Simulation summary

AuAl2 (gold dialuminide) [Fm-3m], S bound to the Au vacancy by r2SCAN+rVV10 on rescaled r2SCAN geometries (remark: not checked against measurements; the lowest interstitial has a host atom off its site, which may take a high barrier to reach; in the undisturbed crystal it would dissolve less, bind to vacancies more strongly and perhaps move faster) → log₁₀(N_vac/N_host) for a trapped S fraction of 0.5 at T = 100 °C -46.7, log₁₀(N_vac/N_host) for a trapped S fraction of 0.5 at T = 400 °C -26.2, log₁₀(N_vac/N_host) for a trapped S fraction of 0.5 at T = 800 °C -16.7